Simulation summary

formula; symmetry; system; functional; result; measured
double perovskite Sc₂MnNiO₆; -; transition: Curie; HSE06 fit to orders, Monte Carlo; HSE06 Curie temperature by total-energy mapping 13 K; -
AlMgLa₃SrO₈; Amm2; -; HSE06; calculated smallest direct gap 4.26 eV; -
NbPS; Immm; -; r2SCAN; "ρ_calc 5.28 g/cm^3; signed distance to the hull of all other phases (positive above) 42 meV atom⁻¹; crystal binding energy relative to isolated atoms 5.22 eV per atom; D(E_F) 0.46 per eV per atom"; density 5.29 g/cm³ (powder)
Ca3Al3SbSi2O14; P321; (10-10) surface; r2SCAN; surface energy per unit area 1.19 J m-2; -